First-principles data

silicon (100) surface (2×1) whose dimers each carry one hydrogen atom and one OH group, with all the groups on the same side of the row, F atom (bonded to Si of the surface; one of 2 alike) of reacted SF4 (split into F2S (with no bond to the surface) and 2 × F (on Si)), areal coverage of 0.85 per square nanometer / r2SCAN+rVV10 (remark: the surface is metastable, as it has a lower form; other products may be lower) / bond length F-Si (to the surface): 1.62 Å / height above the adsorbate-free surface's top heavy atom: 0.2 Å
clean β-Si3N4(0001) surface, F atom (bonded to C; F-C 1.39 Å; one of 3 alike) of intact adsorbed hexafluorobutadiene, areal coverage of 0.67 per square nanometer / HSE06 ΔSCF on r2SCAN+rVV10 geometries (remark: not checked against measurements; the surface is metastable, as it has a lower form; at best metastable, as a reacted form is lower) / core-level F 1s binding-energy shift (relative to F bonded to C in gaseous C4F6, a mean over 3 such atoms): -2.39 eV